Computed values

Calculations on tetragonal Ba3In8La2Sr3 in I4/mmm with WC (remark: doubtful: it includes the strain energy of another functional's geometry) yield an E_mix (ref. Sr3LaIn4 and Ba3LaIn4, both P4/mmm) of -0.583 meV per atom.